## molecular O2 at an interstitial site in a-InGaZnO4 with a reduced density of 5.53 g/cm³, site bordering a void, geometry at charge 0: spin-triplet O2, both O atoms without metal bonds
r2SCAN results
remark: a learned potential made the glass; not checked against measurements, and a related check on crystals missed; one site in one model; includes a lasting rearrangement of the glass
effective correlation energy U: -0.30 eV

## H_i near the SiO2/4H-SiC interface on the polar c-plane faces, 0.6 Å into the amorphous SiO2 from interface 1, the Si face, (0001), of 4H-SiC against SiO2, bonded to 1 Si at charge +1, bonded to 1 Si at charge -1
r2SCAN results
remark: one site in one model; the same calculation in HSE06 missed its lab check
effective correlation energy U (charge 0): 1.02 eV